Calculated properties

1. lead molybdenum oxide (Pb3MoO6) (C2/m, monoclinic), (001) in-plane biaxial strain of -1%: DFT (PBEsol) electron effective mass 0.60 m0
2. Sr2SeTe (P4/nmm, tetragonal): HSE06 hybrid DFT electron effective mass 0.22 m0
3. CdZn3S2Se2 (Pmm2): DFT-LDA electron effective mass 0.12 m0
4. C12H16CdN2O8 (C2/m): rVV10 electron effective mass 2.08 m0
5. lanthanum lead bismuth oxide (LaPb2BiO6) (R-3, rhombohedral): r2SCAN meta-GGA electron effective mass 0.58 m0
6. ilmenite zinc metastannate, +0.5% uniaxial deformation along [0001]: DFT-LDA electron effective mass 0.18 m0
7. Ga2AlPAs2 (Imm2): r2SCAN meta-GGA (remark: doubtful) electron effective mass 0.36 m0
8. CdI2-type SiS2 (P-3m1): r2SCAN meta-GGA electron effective mass 0.38 m0
9. C7H6N4Te (P-1): DFT-LDA electron effective mass 5.06 m0
10. face-centered cubic argon, external pressure of 8 GPa: DFT-LDA electron effective mass 0.43 m0 [experimental value: Ar (solid, Fm-3m) at ambient pressure: electron mass = 0.5 m_e (from Wannier series of Xe impurity, impurity exciton spectra)]
11. CH4 (I-43m), at 1 GPa: mBEEF electron effective mass 0.64 m0
12. titanium orthosilicate (Cmmm, orthorhombic): WC electron effective mass 0.83 m0